Measurements on Ge1 S1 (Pnma) at ambient pressure find a band gap of 1.65 eV. According to HSE06+D3(BJ), Ge1 S1 in Imma (at 3 GPa) has a calculated energy gap of 0.78 eV.
According to OFR2, Co1 Pd3 in R-3m (at 15 GPa) has a calculated energy gap of 0.00 eV.
According to r²SCAN+D3(BJ), C18H12N2Se2 in P-1 (at 4 GPa) has a calculated energy gap of 0.00 eV.
At the DFT-HSE06 level, Al2 As1 Ga1 P2 in I4mm shows a calculated energy gap of 0.00 eV.
According to DFT-HSE06, Cu1 Ni4 Se8 in F-43m has a calculated energy gap of 0.00 eV.
At the r²SCAN+D3(BJ) level, S1 Se1 V1 in Cm (remark: doubtful: the gap is so narrow that the bands may be crossed or inverted) shows a calculated energy gap of 0.06 eV.
At the DD-PBE0 level, ordered Mg0.5Zn0.5SnP2O8 in C2/m (+3% isotropic strain within the (001) plane) shows a calculated energy gap of 5.98 eV.
At the DFT-r2SCAN level, In5 Te6 in C2/m (-3% isotropic strain within the (010) plane) shows a calculated energy gap of 0.00 eV.